DFT results

We ran GGA-PBE on Ba2PbZrO6 (P4/mmm) (remark: doubtful) and found that its hole mass (harmonic mean over directions) is 1.148 m_e.
We ran GGA-PBEsol on ordered Pb3ZnS1.5Se2.5 (Pm) and found that its hole mass (harmonic mean over directions) is 0.487 m_e.